Simulation summary

crystal & symmetry & theory & volume [Å³/atom] \\
\hline
Ag1 Ca2 Ni1 & P4/mmm & DFT-r2SCAN & 22.4 \\